Simulation summary

| Crystal | System | Theory | Remark | Result |
|---|---|---|---|---|
| aqueous half-reaction [Ce(C3H3O4)(OH)(H2O)6]²⁺ + H2O + e⁻ ⇌ [Ce(C3H2O4)(H2O)8]⁺ | ligand, in any protonation state: malonate | ωB97M-V/SMD//B3LYP-D4 with no outer waters and a literature proton hydration energy | this method missed its lab check; the method's mean absolute error on like measurements is 0.49 V | standard redox potential (vs. SHE) 1.93 V |
| gas-phase reaction Hf(NMe2)3(OPh) → Hf(NMe2)3 + OPh | - | a collision-limit estimate on r2SCAN-D4//PBE0-D3(BJ) | not checked against measurements | upper-limit estimate of log10(k_∞ / s⁻¹) at T = 200 °C -28.0; upper-limit estimate of log10(k_∞ / s⁻¹) at T = 300 °C -19.7; upper-limit estimate of log10(k_∞ / s⁻¹) at T = 400 °C -13.9 |
| the reaction Ti(N(CH3)2)2(NH2)Cl* → Ti(N(CH3)2)2(NH2)* + Cl* on N/Ti-terminated TiN(100) | - | harmonic transition-state theory on optB88-vdW//rev-vdW-DF2 | the same calculation in rev-vdW-DF2 missed its lab check on barriers | log10 of the forward rate constant in s⁻¹ at 200 °C 3.8; log10 of the forward rate constant in s⁻¹ at 300 °C 5.7; log10 of the forward rate constant in s⁻¹ at 400 °C 7.1 |
| tin-doped HfO₂ in the polar Pca2_1 phase, Sn on 12.5% of cation sites | fully relaxed, single Hf₂₈Sn₄O₆₄ SQS | HSE06 on r2SCAN+rVV10 geometries | not checked against measurements | calculated E_g (counting any defect levels) 5.52 eV |